compound	space group	theory	resistivity × MFP, worst axis [×10⁻¹⁶ Ω m²]	current spin polarisation P [%]
Y2PdIn3	Pmm2	DFT-r2SCAN	28.7	-3